Computed values

The reaction Si-H* + Cu(acac)2 → Si-Cu(acac)* + Hacac (ligand exchange on a hydrogen-ended surface) on H-passivated Si(100)-(2×1), each dimer atom bonded to one H (1.18 nm² cell) was studied in HSE06-D3(BJ)//r2SCAN+rVV10 with a ωB97M-V cluster correction (remark: not checked against measurements), where its adsorption energy prior to reaction, negative for binding equals -0.81 eV, its energy of reaction between isolated reactants and isolated products equals 0.53 eV, its energy of reaction from isolated reactants to adsorbed products, before any product desorbs equals -0.30 eV and its desorption energy of the volatile product equals 0.83 eV.

Within DLPNO-CCSD(T)/CBS//B3LYP-D4 plus ωB97M-V/SMD solvation, the aqueous SiF3-NHBH2 + HF + H3O⁺ reaction (Si–N cleavage, SiBN cluster model) (3 further explicit waters, etchant at 1 mol/L, its parts already together, associative path) (remark: this method missed its lab check) is found to have a free energy of the pre-reaction complex with respect to the isolated reactants at 25 °C of 29.5 kJ mol⁻¹, a ΔG‡(TS1) vs. separated reactants (Si–F formation + H transfer, 25 °C) of 46.5 kJ mol⁻¹, a free energy of intermediate 1 (adduct) at 25 °C with respect to the separated reactants of 36.8 kJ mol⁻¹, a Gibbs energy ΔG of transition state 2 (transfer of hydrogen) relative to the infinitely separated reactants at 25 °C of 58.7 kJ mol⁻¹, a ΔG of the second intermediate vs. separated reactants (adduct, 25 °C) of 10.0 kJ mol⁻¹ and a Gibbs energy ΔG of the post-reactive complex relative to the reactants at infinite separation (25 °C) of -22.2 kJ mol⁻¹.

A Sb substitutional on Al in ordered Ga0.75Al0.25P (space group P-43m, no. 215) (an ordered alloy) was studied in r2SCAN with HSE06 band edges, where its zero-phonon line (ZPL) for electron capture at q = +2 equals 1.18 eV, its E_rel (e⁻ capture at q = +2) equals 0.22 eV, its mean phonon energy E_ph for capture of an electron by the +2 charge state equals 37 meV, its Huang–Rhys factor (lower bound) for electron capture in the +2 charge state equals 6.0, its classical energy barrier to non-radiative electron capture by the defect in charge state +2 equals 1.03 eV and its PL band width W(300 K) for electron capture by the +2 state equals 0.27 eV.

Within r2SCAN, an O atom (bonded to 3 In; to 4 In without the defect; 2.00 Å from the defect) at an O vacancy (charge 0; the missing O was bonded to 3 In; nearest metals In at 2.3 Å, In at 2.3 Å, In at 2.4 Å, In at 2.8 Å and In at 3.2 Å) in a-In-Zn-O (cation ratio In:Zn = 5:1) (remark: not checked against measurements; a learned potential made the glass; with the core hole its sign may differ) is found to have an initial-state chemical shift of the O 1s binding energy from its mean in the defect-free film of -0.03 eV and a ΔE_B(O 1s, initial state) with respect to the same site in the defect-free cell of -0.14 eV.

A W substitutional on Hf adjacent to a Hf-site vacancy in monoclinic HfO2 (space group P2_1/c, no. 14) (net spin 0 μB at charge -2 and 1 μB at charge -3) was studied in HSE06 (remark: such values missed their lab check), where its Franck–Condon energy E_FC in final charge state -2, from the ground-state geometry of initial charge state -3 equals 0.99 eV, its Huang–Rhys factor in charge state -2, starting from the geometry of charge state -3 equals 21, its ħω_eff, charge state q = -2, along the -2/-3 configuration coordinate equals 41 meV, its Franck–Condon energy E_FC in final charge state -3, from the ground-state geometry of initial charge state -2 equals 0.95 eV, its Huang–Rhys factor in charge state -3, starting from the geometry of charge state -2 equals 20 and its ħω_eff, charge state q = -3, along the -2/-3 configuration coordinate equals 41 meV.

Substitutional Cl (Cl_Y) in the off-centre configuration in YSi (space group Cmcm, no. 63) was studied in RPBE + defect scattering theory (remark: not checked against measurements), where its Δρ_0,avg/c in the dilute limit equals 86.3 μΩ cm per at.%.

A Mg substitutional on Hf adjacent to H at an interstitial site in ordered Hf0.5Zr0.5O2 (space group Pc, no. 7) (net spin 1 μB at charge -2 and 0 μB at charge -3) was studied in HISS (remark: one charge is never the lowest (negative U); the pair isn't bound at some charges; such values missed their lab check), where its vertical photoionization energy for electron emission from charge state -3 equals 5.21 eV.

Within r2SCAN+rVV10, the reaction Si-H* + AlMe3 → Si-AlMe2* + CH4 (ligand exchange on a hydrogen-ended surface) on 4H-polytype SiC(0001) carrying one H on every surface Si atom (0.98 nm² cell) (remark: not checked against measurements; on the hexagonally stacked one of this polytype's two terraces) is found to have an adsorption energy prior to reaction (negative values indicate binding) of -0.39 eV, an E(separated products) − E(separated reactants) of -0.28 eV, an E(adsorbed products before desorption) − E(separated reactants) of -0.43 eV and an energy of desorption of the volatile reaction product of 0.15 eV.

RuCl2(CO)3 on Ru(0001) with 3.9 preadsorbed C2H5 per nm² (1.02 nm² cell) was studied in optB88-vdW//rev-vdW-DF2 (remark: the same calculation in rev-vdW-DF2 missed its lab check on clean surfaces), where its energy of adsorption (negative = exothermic) equals -4.35 eV.

Within ωB97M-V/C-PCM//B3LYP-D4 with no outer waters and a literature proton hydration energy, the aqueous half-reaction [WOF4(H2O)]⁻ + e⁻ ⇌ [WF4(OH)2]²⁻ (remark: the same calculation in ωB97M-V/SMD missed its lab check) is found to have an E°_red (vs. SHE) of -1.26 V.

Within LDA on r2SCAN+rVV10 geometries, an orthorhombic (Pca2_1) Hf0.5Zr0.5O2(001) ferroelectric capacitor with Mo(110) electrodes at zero bias (8 cation planes thick, ordered alloy, bcc Mo strained to fit the film, abrupt single-domain model, polarization counted from cubic fluorite, polarized from bottom to top, with one added H atom between cation planes 5 and 6 from the bottom, one per 79 Å², neutral cell) (remark: not checked against measurements; includes a change in the film far from the defect) is found to have a formation energy of the added H, relative to H2 at 0 K, uncorrected of 0.85 eV.

4-layer GaSe with AbbA BccB CbbC BccB stacking (sites lettered from the bottom, anions in capitals) was studied in r2SCAN+rVV10, where its vdW gap d_vdW between layers 1 and 2 from the bottom (atomic plane to atomic plane) equals 3.306 Å, its vdW gap d_vdW between layers 2 and 3 from the bottom (atomic plane to atomic plane) equals 3.324 Å and its vdW gap d_vdW between layers 3 and 4 from the bottom (atomic plane to atomic plane) equals 3.322 Å.

Within ωB97X-D3(BJ), the gas-phase reactant complex of ZnCl2 + CH3CH(CH3)OH -> Zn(CH3CH(CH3)O)Cl + HCl (protolysis) (singlet) is found to have a Zn-Cl bond length (bond that breaks during the reaction) of 2.14 Å, a Mayer bond order for the zinc–chlorine bond that undergoes cleavage in the reaction of 1.01, a H-O bond length (bond that breaks during the reaction) of 0.97 Å, a Mayer bond order for the hydrogen–oxygen bond that undergoes cleavage in the reaction of 0.95, a separation of the zinc and oxygen atoms between which the reaction forms a bond of 2.08 Å and a Mayer bond order for the zinc–oxygen bond established in the course of the reaction of 0.30.

Within PBEsol + Boltzmann transport, Nb3B4 (space group Immm, no. 71) (remark: the same calculation in r2SCAN missed its lab check) is found to have an electron mean free path in the a direction at 295 K, as the ρλ product over the electron-phonon resistivity of 11.9 nm, an EMFP at 295 K, ∥ b (ρλ product / phonon-limited resistivity) of 11.3 nm, a c-axis electron mean free path at 295 K, ρλ/ρ_ph of 11.8 nm, a current-weighted average electronic mean free path in the a direction at 295 K of 12.6 nm, a current-weighted electron mean free path along the b axis at 295 K of 12.2 nm and a λ_e along c (current-weighted, T = 295 K) of 12.6 nm.

An Ir substitutional on Sr in Aurivillius-phase Ta2Bi2SrO9 (space group Cmc2_1, no. 36) was studied in HSE06 (remark: spin-orbit coupling matters here, and is left out; less sure for a partly filled d or f shell; the host's gap is unsure), where its (+3/+2) defect level above the top of the valence band equals 1.06 eV, its (+3/+2) defect level below the bottom of the conduction band equals 2.70 eV, its (+2/+1) defect level above the top of the valence band equals 1.32 eV, its (+2/+1) defect level below the bottom of the conduction band equals 2.44 eV, its (+1/-1) defect level above the top of the valence band equals 2.74 eV and its (+1/-1) defect level below the bottom of the conduction band equals 1.02 eV.

Within r2SCAN, He at an interstitial site in CoSi (space group P2_13, no. 198) (most stable site, He next to 2 Co and 1 Si) (remark: rough, from a coarse k-mesh) is found to have an Ω_rel of 8.7 Å³.

the gas-phase ligand exchange MoOCl3 + Al(N(CH3)2)3 → MoO(N(CH3)2)Cl2 + Al(N(CH3)2)2Cl was studied in ωB97X-D3(BJ), where its new Mo–N bond length in the first product equals 1.88 Å, its Mo–N Mayer bond order in the first product (new bond) equals 1.13, its net atomic charge of Mo in the first product by Hirshfeld partitioning equals 0.73 e, its newly formed Al–Cl bond distance in product 2 equals 2.10 Å, its Mayer bond order of the second product's new aluminum–chlorine bond equals 1.13 and its Hirshfeld charge of the aluminum atom in the second product equals 0.57 e.

Al migration by the interstitial mechanism in HfSiO4 (space group I41/amd) (path: the lowest for long-range travel, charge +1) was studied in r2SCAN (remark: a rival form or path lies close; not checked against measurements), where its ΔV_m (> 0 if the migration barrier rises under compression) equals -1.6 Å³, its biaxial strain sensitivity of the activation energy for migration, (001) plane, tension positive equals 0 meV/%, its minimum strain derivative of the migration barrier over orientations, uniaxial stress along [100] (tensile strain positive) equals -4 meV/% and its highest change in migration barrier per unit tensile strain over all orientations, uniaxial stress along [100] equals 4 meV/%.

Within r2SCAN with half a core hole, an O atom (neighbours In at 2.04 Å (which has 5 O), In at 2.09 Å (6 O), In at 2.12 Å (5 O)) in a-In-Zn-O (cation ratio In:Zn = 2:1) (defect-free, quenched sample 3, rearranged to a lower form, 1 eV broadening, energy scale calibrated to ZnO's measured peak) (remark: not checked against measurements; a learned potential made the glass) is found to have an O K-edge XANES peak height (absolute cross section, peak 1 of 3) of 1.13 Mb, a cross section at the 2nd of 3 maxima in the O K-edge NEXAFS of 0.68 Mb and an O K-edge absorption cross section at the 3rd of 3 peaks of 0.79 Mb.

Within RPBE ΔSCF on r2SCAN+rVV10 geometries, a B atom (bonded to 3 F, and to N of the surface) of intact adsorbed BF3 on TiN(111), with a full layer of NH in the places of the next N (coverage 1.08 per nm²) (remark: not checked against measurements; an idealized termination) is found to have an E_B(B 1s) + Φ(adsorbate-free surface) − E_B(B 1s of B bonded to 3 F in gas-phase BF3) of -7.08 eV.

the gas-phase abstraction MoH2Cp2 + F → MoHCp2 + HF was studied in transition-state theory with Eckart tunneling on ωB97M-V//ωB97X-D3(BJ) (remark: not checked against measurements; in ωB97M-V at 300 °C it's limited by collisions, so only an upper bound; overstated, as the saddle lies below the reactants), where its log₁₀ of the rate coefficient in cm³ molecule⁻¹ s⁻¹ at 100 °C in the high-pressure limit equals -9.3, its log₁₀ of the rate coefficient in cm³ molecule⁻¹ s⁻¹ at 200 °C in the high-pressure limit equals -9.2, its log₁₀ of the rate coefficient in cm³ molecule⁻¹ s⁻¹ at 300 °C in the high-pressure limit equals -9.2 and its log₁₀ of the rate coefficient in cm³ molecule⁻¹ s⁻¹ at 400 °C in the high-pressure limit equals -9.1.

A loss peak (mostly the O-H stretch of hydrogen-bonded OH bonded to Si; the lower in wavenumber of 2 such) in the infrared difference spectrum (after less before, reacting groups only, field normal to the surface, 20 cm-1 line width) of the step Ge-O-H* + HfCl4 → Ge-O-HfCl3* + HCl (earlier: GeCl4 binds at O-H and loses Cl as HCl, then H2O replaces the grafted group's Cl with OH, releasing HCl (three times)) on OH-terminated α-cristobalite SiO2(101) with 4.9 single Si-OH groups per nm² (1.6 nm² cell) was studied in r2SCAN+rVV10 (remark: such values missed their lab check in r2SCAN+rVV10; the product may have lower forms), where its ν̃_harm equals 3441 cm-1.

Within LAK on r2SCAN geometries, a Zn atom (bonded to 4 O at 1.87 to 2.10 Å) in a-Ga-Zn-O (cation ratio Ga:Zn = 2:1) (defect-free, quenched sample 7) (remark: such values missed their lab check; a learned potential made the glass) is found to have a C_Q(⁶⁷Zn) of -24.0 MHz.

Within binary-encounter-Bethe (BEB) theory on G0W0 levels//ωB97X-D3(BJ), gaseous HONO (name: nitrous acid) (remark: not checked against measurements) is found to have a total electron impact ionisation cross-section at 100 eV of 4.91 Å², a total electron impact ionisation cross-section at 200 eV of 4.32 Å², a total electron impact ionisation cross-section at 500 eV of 2.75 Å² and a total electron impact ionisation cross-section at 1000 eV of 1.73 Å².

CH3CH(CH3)CH3 on aluminum-terminated D0₂₃-structured ZrAl3(110) was studied in optB88-vdW//rev-vdW-DF2 (remark: the same calculation in rev-vdW-DF2 missed its lab check), where its energy of adsorption (negative = exothermic) equals -0.43 eV and its formation energy referenced to gas-phase CH4 and H2 equals 1.47 eV.

Within PBEsol, polar orthorhombic Hf0.5Zr0.5O2 (space group 29) with cation-site Gd at 12.5% and compensating O vacancies on 3.12% of the O sublattice ((001) film at -2% biaxial strain, one quasi-random Hf14Zr14Gd4O62 cell, uniform polarization reversal with oxygen crossing the cation planes, through Pbcm) (remark: the same calculation in r2SCAN+rVV10 missed its lab check; real films switch at far lower fields) is found to have a forward-switching intrinsic E_c, from the steepest gradient of the energy–polarization path of 20.8 MV/cm and an intrinsic switching field from the maximum slope of the energy path, backward of 15.6 MV/cm.

Within r2SCAN+rVV10, polar orthorhombic HfO2 (space group 29) with cation-site Ho at 6.25% and compensating O vacancies on 1.56% of the O sublattice (stress-free, one quasi-random Hf30Ho2O63 cell) (remark: not checked against measurements; 4f levels left out) is found to have a computed bandgap energy (counting any defect levels) of 3.80 eV.

a 3-atom Sb cluster on bare ZrN(100) (unreacted with the surface) was studied in RPBE (remark: the same calculation in r2SCAN+rVV10 missed its lab check; the program warned about an electronic state), where its energy of the heaped or upright form relative to the flat-lying form equals 1.06 eV.

Within PBE0-D3(BJ)//ωB97X-D3(BJ), the gas-phase reaction Ru(dmbd)(CO)2 + Si(OH)(NH2)3 → RuH(OSi(NH2)3)(dmbd)(CO)2 (second reactant: a molecular model of a silanol on nitride; surface modeled: silicon nitride; dmbd: 2,3-dimethylbutadiene) (remark: not checked against measurements; the new group bends back onto the metal, which a surface may not allow) is found to have a molar reaction enthalpy Δ_rH at T = 298 K of -52.6 kJ mol⁻¹.

Within rev-vdW-DF2, a bilayer of HfSSe (Se-Hf-S from the bottom) on HfSSe (S-Hf-Se from the bottom) in AbC BcA stacking (sites lettered from the bottom, anions in capitals) (remark: not checked against measurements) is found to have an interlayer C-mode frequency (rigid-layer approximation) of 9.8 cm-1 and a rigid-layer compressional mode frequency of 28.4 cm-1.

the surface reaction RuO4_ads → RuO3_ads + O_ads on RuAl(110), Al/Ru termination was studied in r2SCAN+rVV10//rev-vdW-DF2 (remark: the same calculation in rev-vdW-DF2 missed its lab check; the energy of spin polarization is rev-vdW-DF2's; it probably has a faster way to split; the slab's lower magnetic state isn't used; further bonds break past the saddle), where its activation barrier relative to the adsorbed reactant equals 0.35 eV and its transition-state energy referenced to the vapor-phase reactant equals -6.70 eV.

Within r2SCAN+rVV10//rev-vdW-DF2, the Si3H8 adsorbate on a tetragonal WSi2(112) slab with Si termination and a pre-existing Br adlayer of 6.4 atoms nm⁻² (1.24 nm² cell) (remark: the same calculation in rev-vdW-DF2 missed its lab check on clean surfaces; the surface itself rearranges; the layer has a lower arrangement that the search missed) is found to have an energy of adsorption (negative = exothermic) of -0.44 eV and a ΔΔE_ads vs. clean surface (positive = weaker binding) of 0.08 eV.